GGA-PBE predicts that CHfN2Zr2 (space group No. 107) has a lattice constant a of 3.257 Å and a lattice constant c of 13.91 Å.
GGA-PBE predicts that C6Ta4TiW (space group No. 12) has a calculated band gap of 0.00 eV.
HSE06@PBE predicts that a Hf-on-Si substitution (site 1 of 2) in GeN8Si5 (space group No. 82) (1-in-10 replacement) has a calculated widest gap near the Fermi level of 4.700 eV and a calculated gap between filled and empty levels of 4.700 eV.
r²SCAN gives a (10-10) slab of hexagonal close-packed Y (15.6 Å thick film) a density of states within about 0.2 eV of the Fermi level of 1.724 states/eV per atom.
r²SCAN predicts that a Cd-on-Ag substitution in AgAl5 (space group No. 12) (1-in-6 replacement) has a lattice constant a of 14.78 Å, a lattice constant b of 2.895 Å, a lattice constant c of 4.826 Å, a mean distance from the doped site to its 12 nearest neighbours of 2.893 Å and a change in volume per atom of 0.894 %.
PBE+D3(BJ) predicts that a two-dimensional structure of Se3TeTiZr (space group No. 6) (thickness of 5 layers) (remark: doubtful) has a work function of 5.04 eV.
LDA predicts that O3ScY (space group No. 161) has a static dielectric constant of 17.4. As measured, O3ScY (amorphous) has a static permittivity of 17 (film).
PBEsol0 gives a P-on-O substitution (next to 2 Zr) in O6Pb2TiZr (space group No. 25) (16.7% P doping) (remark: doubtful) a net spin moment of the cell of 0.187 μB and a largest spin moment on one atom of 0.056 μB.
GGA-PBE predicts that a (11-20) slab of C2K2Pd (space group No. 164) (10.4 Å thick film) has a mean distance to the nearest neighbour of 2.046 Å, a distance between the film's outermost nuclei of 7.828 Å and a shortest distance between two atoms of 1.272 Å.
GGA-PBEsol predicts that a neutral Si vacancy defect in beta-N4Si3 (28-atom host supercell) (remark: doubtful: the moment doesn't fit the electron count, so bands are partly filled on this k-mesh) has a net spin moment of the cell of 3.691 μB and a largest spin moment on one atom of 0.350 μB.
GGA-PBEsol gives a neutral Ga vacancy defect (site 1 of 4) in AlGa2N2P (space group No. 156) (36-atom host supercell) a density of states within about 0.4 eV of the Fermi level of 0.087 states/eV per atom.
GGA-PBEsol gives substitutional Pb (site 2 of 2) in 4H-Ag (space group No. 194) (1-in-36 replacement) a lattice constant a of 2.882 Å, a lattice constant c of 9.422 Å, a mean distance from the doped site to its 12 nearest neighbours of 2.938 Å and a change in volume per atom of 1.398 %.